Q: What does r2SCAN+rVV10 give for K2NiTe2 [Immm]?
A: The ΔEf is -0.78 eV per atom.

Q: What does DFT-r2SCAN give for KMn2(CN2)N [P4/mmm]?
A: The ΔEf is -0.31 eV per atom.

Q: What does DFT-r2SCAN give for hydroxylborite (Mg₃BO₆H₃)?
A: The ΔEf is -2.29 eV per atom.

Q: What does DFT-r2SCAN give for IrAsTe [Pca21]?
A: The ΔEf is -0.50 eV per atom.

Q: What does vdW-DF-cx give for AuLuOSe [Cmme]?
A: The ΔEf is -1.88 eV per atom.

Task: estimate the r2SCAN+U result for K₂VBr₄ (potassium vanadium bromide) [Cmmm].
Answer: ΔEf -1.62 eV per atom

Task: estimate the r2SCAN+rVV10 result for Li₂SiTeO₆ [R3].
Answer: ΔEf -2.04 eV per atom

Task: estimate the DFT-HSE06 result for BaCaGe (barium calcium germanide) [Pnma].
Answer: ΔEf -0.65 eV per atom

Task: estimate the r2SCAN+D4 result for LiBr·H2O [P2].
Answer: ΔEf -1.34 eV per atom
As measured, LiBr(H2O) (phase not stated) has a formation enthalpy of -158.4 kcal/mol (single crystal).

Task: estimate the DFT-r2SCAN result for Cs₂PtP₂ (cesium platinum phosphide) [C2/m].
Answer: ΔEf -0.63 eV per atom

Q: What does DFT-r2SCAN give for Li₄UZrN₄ (lithium uranium zirconium nitride) [C2/m]?
A: The ΔEf is -1.20 eV per atom.

Q: What does DFT-HSE06 give for Cs2MnF5 [P4/mmm]?
A: The ΔEf is -2.90 eV per atom.

Task: estimate the DFT-PBE result for K₂TiO₃ (potassium metatitanate) [Cmcm].
Answer: ΔEf -2.43 eV per atom
In the lab, it shows a formation enthalpy of -1610 kJ/mol.

Q: What does DFT-PBEsol give for Pa₂Ru₃Si (protactinium ruthenium silicide) [R-3m]?
A: The ΔEf is -0.69 eV per atom.

Task: estimate the DFT-r2SCAN result for Ra2BaAg3P3 [P-62m].
Answer: ΔEf -0.79 eV per atom

Q: What does DFT-r2SCAN give for LaHf4Zn8 [P6/mmm]?
A: The ΔEf is -0.28 eV per atom.

Q: What does r2SCAN+rVV10 give for Tl2BaSnTe4 [I-42m]?
A: The ΔEf is -0.77 eV per atom.

Q: What does DFT-r2SCAN give for Li₂MnO₂ (lithium manganese oxide) [Immm]?
A: The ΔEf is -1.95 eV per atom.

Q: What does DFT-PBE give for GdB2 [P6/mmm]?
A: The ΔEf is -0.48 eV per atom.

Q: What does r2SCAN+D4 give for TiSbI₃Cl₄ [P-3]?
A: The ΔEf is -1.20 eV per atom.

Task: estimate the r2SCAN+U result for Ca₂Fe₂O₅ (dicalcium ferrite) [C2/c].
Answer: ΔEf -2.40 eV per atom
When Ca2Fe2O5 (Pnma) is measured, the formation enthalpy is -2.4636 eV/atom (298 K).

Q: What does r2SCAN+rVV10 give for MgTi₂S₄ (magnesium titanium sulfide) [R3m]?
A: The ΔEf is -1.59 eV per atom.

Q: What does DFT-PBEsol give for ThNbAsH [P4/nmm]?
A: The ΔEf is -0.75 eV per atom.

Q: What does DFT-r2SCAN give for MnCoNi₂B₄ (manganese cobalt nickel boride) [Pmm2]?
A: The ΔEf is -0.29 eV per atom.